With HSE06 hybrid DFT, we obtain for BrCsI₂Pb perovskite [P4/mmm, No. 123] (remark: doubtful: it includes the strain energy of another functional's geometry) an energy of mixing from CsPbBr3 and CsPbI3 in the Pm-3m structure of 3.111 meV/atom.